DFT results

formula; case; method; remark; result
amorphous SiO2 with 4.1 OH per nm²; "reaction [C6H5O]* + MoO2Cl2 → Cl* + [C6H5O]MoO2Cl at a full inhibitor layer of phenol (bound by phenol + OH* → C6H5O* + H2O; 4.1 per nm²), less one molecule per cell,, 1.45 nm² cell, gas at 10 Pa"; transition-state theory on r²SCAN+rVV10; "not checked against measurements; one patch of a glass that a learned potential made; the slab has a lower form; with estimated vibrations"; "log10 of net reaction events per site per second at 250 °C, disregarding competing reactions -13.0; log10 of net reaction events per site per second at 400 °C, disregarding competing reactions -10.3; log10 of net reaction events per site per second at 550 °C, disregarding competing reactions -8.5"
bare Ru(0001); "tricarbonyl(trimethylenemethane)ruthenium adsorbed on a full inhibitor layer of (tert-butyl)(dimethylamino)dimethylsilane (bound by SiMe2(tBu)(NMe2) → SiC8H20N* + ½ H2; 1.9 per nm²), less one molecule per cell,, 1.57 nm² cell"; r²SCAN+rVV10; -; "minimum adsorbate–surface Ru–Ru distance 2.59 Å; shortest C–Ru distance between the molecule and the surface (C in the molecule, Ru in the surface) 2.00 Å; precursor Ru height relative to the top of the undisturbed layer (highest heavy atom) -3.5 Å; q_Bader of the adsorbed molecule -1.54 e"
chlorinated monoclinic HfO2(-111), with 2.3 terminal Cl and 6.9 bridging Cl per nm²; reaction Cl* + Hf(NMe2)4 → NMe2* + HfCl(NMe2)3 (Hf(NMe2)4 = tetrakis(dimethylamido)hafnium), 1.31 nm² cell, gas at 10 Pa; transition-state theory on optB88-vdW//r²SCAN+rVV10; "r2SCAN+rVV10 missed its lab check on sticking probabilities; a lower path may exist; includes the strain of a crowded layer"; "Arrhenius Ea of the reaction from the adsorbed state at 250 °C 1.36 eV; lg(k/s⁻¹) for the reaction starting from the adsorbed state, 250 °C -3.4; log10 of the reverse rate constant in s⁻¹ at 250 °C -2.3; log10 of the reaction probability at 250 °C -14.8"
amorphous Si3N4 with 4.3×10¹⁴ cm⁻² NH2 and 4.3×10¹⁴ cm⁻² NH; reaction N-H* + Cu(dmap)2 → N-Cu(dmap)* + Hdmap (Cu(dmap)2 = bis(1-dimethylamino-2-propoxo)copper), lateral cell area 2.33 nm², under 10 Pa of gas; transition-state theory on HSE06-D3(BJ)//r²SCAN+rVV10; "r2SCAN+rVV10 missed its lab check on sticking probabilities; its edge-sharing tetrahedra may be unusually reactive; one patch of a glass that a learned potential made; the slab has a lower form"; "log10 of net reaction events per site per second at 150 °C, disregarding competing reactions 3.3; log10 of net reaction events per site per second at 250 °C, disregarding competing reactions 3.8; log10 of net reaction events per site per second at 350 °C, disregarding competing reactions 2.9; log10 of net reaction events per site per second at 450 °C, disregarding competing reactions 2.2"
clean W(110) surface; "reaction C2H3O2* → C2H3O* + O* at a full inhibitor layer of acetic acid (bound by AcOH → C2H3O2* + ½ H2; 7.4 per nm²), cell footprint 1.48 nm²"; transition-state theory on rev-vdW-DF2//r²SCAN+rVV10; "r2SCAN+rVV10 missed its lab check on layers' densities and losses; faster ways of decomposing weren't searched; the loss may only thin the layer; the product can fall back, so it assumes a further step that takes 1 s; the products may lie far above their lowest places; with estimated vibrations"; "log10 of net reaction events per site per second at 150 °C, disregarding competing reactions -22.2; log10 of net reaction events per site per second at 250 °C, disregarding competing reactions -18.0; log10 of net reaction events per site per second at 350 °C, disregarding competing reactions -15.2; log10 of net reaction events per site per second at 450 °C, disregarding competing reactions -13.1"
bare TiN(100) surface; "reaction [C8H17O3P]H* + MoO2Cl2 → [C8H17O3P]MoOCl2(OH)* at a full inhibitor layer of octylphosphonic acid (bound by OctPO3H2 → PC8H18O3* + ½ H2; 5.0 per nm²), cell footprint 1.78 nm²"; optB88-vdW//r²SCAN+rVV10; not checked against measurements; reaction energy before product desorption, relative to the separated reactants -1.45 eV
clean Cu(111) surface; "bis(ethylcyclopentadienyl)ruthenium adsorbed on a full inhibitor layer of (dimethylamino)dimethyl(octyl)silane (bound by SiMe2(nOct)(NMe2) → SiC12H28N* + ½ H2; 1.3 per nm²), less one molecule per cell,, lateral cell area 1.48 nm², under 10 Pa of gas"; transition-state theory on rev-vdW-DF2//r²SCAN+rVV10; "not checked against measurements; with estimated vibrations"; log10(equilibrium coverage) of the molecularly adsorbed species at 250 °C, as a fraction of sites and with reactions neglected -3.6